formula & case & method & remark & result \\
\hline
H-capped silicon (100)-(2×1) surface, one H on each atom of the dimers & H2O adsorbed on a full inhibitor layer of butylphosphonic acid (bound by BuPO3H2 + H* → PC4H10O3* + H2; 5.1 per nm²), simulation cell cross-section 1.18 nm² & transition-state theory on ωB97M-V//r²SCAN+rVV10 & r2SCAN+rVV10 missed its lab check on layers' densities and losses & Arrhenius activation energy of molecular desorption (250 °C) 0.36 eV; log10 of the rate constant of molecular desorption in s⁻¹ (150 °C) 11.9; log10 of the rate constant of molecular desorption in s⁻¹ (250 °C) 12.8 \\
amorphous SiO$_{2}$ with 4.1 OH/nm² & reaction O-H* + NiCp2 → O-Ni(C5H5)* + CpH (NiCp2 = bis(cyclopentadienyl)nickel), simulation cell cross-section 1.45 nm² & rev-vdW-DF2//r²SCAN+rVV10 & r2SCAN+rVV10 missed its lab check on barriers; one patch of a glass that a learned potential made; the reference surface relaxed to a lower form; the slab has a lower form & transition-state energy (relative to the separated reactants) 0.28 eV \\
hydroxylated monoclinic HfO2(-111), with 2.3 terminal OH and 2.3 bridging OH per nm² & reaction O-H* + Hf(NMe2)4 → O-Hf(NMe2)3* + HNMe2 (Hf(NMe2)4 = tetrakis(dimethylamido)hafnium) at a full inhibitor layer of (dimethylamino)trimethylsilane (bound by SiMe3(NMe2) + H* → SiC3H9* + C2H7N; 3.1 per nm²), 1.31 nm² cell, gas at 10 Pa & transition-state theory on optB88-vdW//r²SCAN+rVV10 & not checked against measurements; from a constrained structure, not a true saddle; with estimated vibrations & log10 of the rate constant of the reaction from the adsorbed state in s⁻¹ (250 °C) -39.2 \\
hydroxylated monoclinic ZrO$_{2}$($\bar{1}$11) with 4.5 bridging OH nm⁻² & reaction O-H* + Ru(C6H6)(chd) → O-Ru(chd)(C6H6·H)* (Ru(C6H6)(chd) = (benzene)(1,3-cyclohexadiene)ruthenium), 1.33 nm² periodic slab, gas held at 10 Pa & transition-state theory on rev-vdW-DF2//r²SCAN+rVV10 & this method missed its lab check on sticking probabilities; a higher saddle may lie on the way; a lower path may exist; the product can fall back, so it assumes a further step that takes 1 s; with estimated vibrations & log10 of the net rate per site in s⁻¹, ignoring competing reactions (150 °C) -19.9; log10 of the net rate per site in s⁻¹, ignoring competing reactions (250 °C) -18.9; log10 of the net rate per site in s⁻¹, ignoring competing reactions (350 °C) -18.3; log10 of the net rate per site in s⁻¹, ignoring competing reactions (450 °C) -17.9 \\
OH-terminated wurtzite ZnO(0001) with a bridging hydroxyl density of 5.6 nm⁻² & reaction MoCl5 → MoCl3* + Cl* + Cl* (in which further bonds part too), 1.08 nm² periodic slab, gas held at 10 Pa & transition-state theory on rev-vdW-DF2//r²SCAN+rVV10 & this method missed its lab check on sticking probabilities; a lower path may exist; includes a rearrangement of the surface; other bonds change too; the polar slab has an unscreened field & log10 of the net rate per site in s⁻¹, ignoring competing reactions (150 °C) 4.2; log10 of the net rate per site in s⁻¹, ignoring competing reactions (250 °C) 4.1; log10 of the net rate per site in s⁻¹, ignoring competing reactions (350 °C) 4.1; log10 of the net rate per site in s⁻¹, ignoring competing reactions (450 °C) 4.1 \\
bare Pt(111) & H2 adsorbed on a full inhibitor layer of pyridine (bound by pyridine → C5H4N* + ½ H2; 4.2 per nm²), 1.67 nm² cell, gas at 10 Pa & transition-state theory on optB88-vdW//r²SCAN+rVV10 & r2SCAN+rVV10 missed its lab check on layers' densities and losses & log10 of the equilibrium fractional coverage by the intact molecule, ignoring reactions (250 °C) -7.6 \\
wurtzite CoO(0001) with 5.7 bridging OH per nm² (a model of cobalt's native oxide) & reaction MoO2Br2 → MoO2Br* + Br* (with one of the surface's O pulled off it and onto the Mo in the product's settled form), 1.40 nm² cell & HSE06-D3(BJ)//r²SCAN+rVV10 & not checked against measurements; other bonds change too & reaction energy (from the separated reactants to the adsorbed products, with the surface annealed) -3.41 eV \\
clean C54-TiSi$_{2}$(001) & reaction Si-[C3H9Si]* + Hf(NMe2)4 → Si-Hf(NMe2)3* + [C3H9Si]NMe2* (Hf(NMe2)4 = tetrakis(dimethylamido)hafnium) at a full inhibitor layer of (dimethylamino)trimethylsilane (bound by SiMe3(NMe2) → SiC3H9* + C2H6N*; 1.3 per nm²), 1.57 nm² periodic slab, gas held at 10 Pa & transition-state theory on optB88-vdW//r²SCAN+rVV10 & not checked against measurements; the slab has a lower form; with estimated vibrations & log10 of the rate constant of the reaction from the adsorbed state in s⁻¹ (250 °C) -9.3 \\